First-principles data

sapphire (Al2O3), V_O–Zn_Al, charge +2, spin 1/2, about C1 symmetry, nucleus: Al with 6 O at 1.84 to 2.00 Å, 1.87 Å from the atom with the most spin
functional: HSE06 hybrid DFT
remark: the isotropic part lacks core polarization
smallest-magnitude principal value of the ²⁷Al hyperfine tensor: -10.9 MHz
aluminum-27 A-tensor principal value ranked second by magnitude: -10.9 MHz
aluminum-27 A-tensor principal value with the largest magnitude: -12.2 MHz